At the DFT (r2SCAN) level, Au(BF4)F [P4/n] shows a distance to the next valence band of its spin of 0.00 eV. According to r2SCAN+rVV10, Cs2NaNbI6 [Fm-3m] has a distance to the next valence band of its spin of 0.02 eV. At the r2SCAN+U level, monoclinic Li$_{2}$CoSnO$_{4}$ [P2/m] shows a distance to the next valence band of its spin of 0.40 eV. According to DFT (r2SCAN), orthorhombic Ba$_{5}$Ru$_{3}$O$_{12}$ [Pnma] has a distance to the next valence band of its spin of 0.00 eV.